According to GLLB-SC, LiNbO2 in P63/mmc (+2.4% biaxial strain in the (11-20) plane) has a calculated band gap of 2.09 eV.

According to PBEsol, trigonal sodium rubidium tantalum sulfide (NaRbTa₂S₄) in P3̄m1, No. 164 has an elastic Debye temperature of 352.8 K.

At the r2SCAN level, tetragonal ZnBa₃N₂O in P4/mmm, No. 123 (remark: without LO-TO splitting) shows a highest zone-center phonon frequency of 650 cm-1.

According to HSE06, CdZnTe2 in P-4m2 (remark: doubtful: it includes the strain energy of another functional's geometry) has an energy relative to the R3m structure of -7.74 meV/atom.

According to r2SCAN, cubic barium scandium vanadium oxide (Ba₂ScVO₆) in Fm3̄m, No. 225 has a lattice constant a of 8.056 Å, a density of 5.926 g/cm³ and a mean distance to the nearest neighbour of 2.114 Å.

According to PBEsol, orthorhombic Al₂In₂N₃As in Pmm2, No. 25 (lattice parameters set to Ga₂Al₂N₃As values) has a lowest optical phonon at the zone centre (negative if imaginary) of 27.74 cm⁻¹.

At the evGW@r2SCAN level, rhombohedral BiLiSSe in R3m, No. 160 shows a calculated band gap of 2.00 eV.

At the PBEsol level, Co3Ge in Pm-3m shows a net magnetic moment of 0.39 μB/atom.